- InGa2P2As [Cm], neutral As vacancy, 36-atom cell: PBEsol calculated E<sub>LUMO</sub> − E<sub>HOMO</sub> 0.000 eV
- FeCo3B2 [Fmm2], (110) surface, 5.5 Å film: PBE density of states N(E) averaged over approximately E<sub>F</sub> ± 0.2 eV 0.908 states/eV per atom, spin polarization near the Fermi level -54.03 %, highest spin moment of any atom 2.517 Bohr magnetons